Simulation summary

## melt-quenched amorphous Al0.4Sn0.4In0.2O1.7
r2SCAN+rVV10 results
remark: a learned potential made the glass
density: 5.501 g/cm³
Young's modulus: 137 GPa
mean coordination of the cations: 5.34
mean bond length: 1.998 Å
formation energy: -2.29 eV/atom

## glassy Ge31Te33S36 (at.%)
r2SCAN with HSE06's shift results
remark: a learned potential made the glass; this method failed a lab check: Tauc gap, between like materials
calculated Tauc gap: 0.885 eV

## amorphous Ta68Al16Zr16 oxide
r2SCAN+rVV10 results
remark: a learned potential made the glass
density: 6.978 g/cm³
Young's modulus: 112 GPa
mean coordination of the cations: 5.75
mean bond length: 1.985 Å
formation energy: -3.14 eV/atom

## amorphous Hf59Ti31Si10 oxide
r2SCAN with HSE06's shift results
remark: a learned potential made the glass
calculated Tauc gap: 4.27 eV
refractive index at 633 nm: 2.112

## melt-quenched amorphous Se0.67Sb0.18Ge0.15
r2SCAN with HSE06's shift results
remark: a learned potential made the glass; this method failed a lab check: Tauc gap, between like materials
calculated Tauc gap: 1.62 eV

## melt-quenched amorphous Si0.87Al0.13O1.94
r2SCAN+rVV10 results
remark: a learned potential made the glass
density: 2.290 g/cm³
Young's modulus: 73.5 GPa
mean coordination of the cations: 4.02
mean bond length: 1.635 Å
formation energy: -2.98 eV/atom

## melt-quenched amorphous Se0.48Te0.36As0.16
r2SCAN with HSE06's shift results
remark: a learned potential made the glass
refractive index at 1550 nm: 3.631

## melt-quenched amorphous Ti0.57La0.31Al0.12O1.78
r2SCAN with HSE06's shift results
remark: a learned potential made the glass
calculated Tauc gap: 4.35 eV
refractive index at 633 nm: 2.171

## melt-quenched amorphous Si0.54B0.38K0.08O1.69
r2SCAN with HSE06's shift results
remark: a learned potential made the glass
calculated Tauc gap: 7.63 eV
refractive index at 633 nm: 1.459

## melt-quenched amorphous La0.71Hf0.23Al0.06O1.61
r2SCAN meta-GGA results
remark: a learned potential made the glass
static dielectric constant: 22.3

## melt-quenched amorphous Ge0.35Si0.35Te0.3
r2SCAN with HSE06's shift results
remark: a learned potential made the glass; this method failed a lab check: Tauc gap, between like materials
calculated Tauc gap: 0.565 eV

## amorphous Al55Hf26Sr19 oxide
r2SCAN with HSE06's shift results
remark: a learned potential made the glass
calculated Tauc gap: 5.78 eV
refractive index at 633 nm: 1.802

## melt-quenched amorphous aluminum boron oxynitride (B/(Al+B) = 0.2, N/(N+O) = 0.24)
r2SCAN meta-GGA results
remark: a learned potential made the glass
static dielectric constant: 7.86

## melt-quenched amorphous Mg0.5Al0.3Si0.1Ta0.1O1.4
a learned potential results
density: 3.690 g/cm³
number density: 83.96 atoms/nm³
mean coordination of the cations: 4.749

## melt-quenched amorphous Sn0.49Zn0.44In0.07Ox
r2SCAN with HSE06's shift results
remark: a learned potential made the glass
refractive index at 633 nm: 2.087

## melt-quenched amorphous silicon magnesium oxynitride (Mg/(Si+Mg) = 0.42, N/(N+O) = 0.41)
r2SCAN+rVV10 results
remark: a learned potential made the glass
density: 2.889 g/cm³
Young's modulus: 145 GPa
mean coordination of the cations: 4.28
mean bond length: 1.866 Å
formation energy: -2.17 eV/atom

## melt-quenched amorphous Ga0.78In0.1Sn0.07Zn0.05O1.51
r2SCAN meta-GGA results
remark: a learned potential made the glass
static dielectric constant: 11.6

## melt-quenched amorphous Al0.58Zr0.31La0.11O1.65
r2SCAN+rVV10 results
remark: a learned potential made the glass
density: 4.427 g/cm³
Young's modulus: 128 GPa
mean coordination of the cations: 5.43
mean bond length: 2.030 Å
formation energy: -3.43 eV/atom

## non-crystalline 94.7SiO2-5.3La2O3 (mol%)
HSE06 hybrid DFT results
remark: a learned potential made the glass
calculated gap with tail states: 5.94 eV

## amorphous Zr60Hf40 oxynitride with 22% N
r2SCAN+rVV10 results
remark: a learned potential made the glass
density: 7.331 g/cm³
Young's modulus: 164 GPa
mean coordination of the cations: 6.30
mean bond length: 2.140 Å
formation energy: -3.22 eV/atom

## melt-quenched amorphous Al0.65Si0.19La0.16O1.59
r2SCAN meta-GGA results
remark: a learned potential made the glass
static dielectric constant: 9.96

## melt-quenched amorphous Sn0.75W0.15In0.1O2.1
r2SCAN+rVV10 results
remark: a learned potential made the glass
density: 6.738 g/cm³
Young's modulus: 118 GPa
mean coordination of the cations: 5.88
mean bond length: 2.055 Å
formation energy: -1.82 eV/atom

## melt-quenched amorphous Si0.79Mg0.13Al0.08O1.83
r2SCAN meta-GGA results
remark: a learned potential made the glass
static dielectric constant: 4.86

## melt-quenched amorphous Se0.55Ge0.22As0.13S0.1
r2SCAN with HSE06's shift results
remark: a learned potential made the glass; this method failed a lab check: Tauc gap, between like materials
calculated Tauc gap: 1.72 eV

## melt-quenched amorphous Se0.33Te0.28Ge0.2Sb0.19
r2SCAN meta-GGA results
remark: a learned potential made the glass
static dielectric constant: 24.5

## amorphous As35Sb24Se41
r2SCAN with HSE06's shift results
remark: a learned potential made the glass; this method failed a lab check: Tauc gap, between like materials
calculated Tauc gap: 1.12 eV

## melt-quenched amorphous Hf0.75Ta0.15Al0.1O2.02
r2SCAN meta-GGA results
remark: a learned potential made the glass
static dielectric constant: 18.8

## melt-quenched amorphous Te0.42Sb0.23Ge0.22S0.13
r2SCAN+rVV10 results
remark: a learned potential made the glass
density: 5.348 g/cm³
Young's modulus: 24.6 GPa
mean coordination: 2.78
mean bond length: 2.727 Å
formation energy: -0.0194 eV/atom

## melt-quenched amorphous Hf0.59Ti0.2Zr0.11Al0.1O1.95
r2SCAN meta-GGA results
remark: a learned potential made the glass
static dielectric constant: 22.2

## melt-quenched amorphous S-Ge-Te (30 at.% Ge and 20 at.% Te, balance S)
r2SCAN meta-GGA results
remark: a learned potential made the glass
static dielectric constant: 9.44

## amorphous Al73Ta18Zr9 oxide
r2SCAN with HSE06's shift results
remark: a learned potential made the glass
calculated Tauc gap: 5.02 eV
refractive index at 633 nm: 1.826

## melt-quenched amorphous Si5NH4 (1.798 g/cm3)
r2SCAN with HSE06's shift results
remark: a learned potential made the glass; this method failed a lab check: refractive index
refractive index at 633 nm: 2.838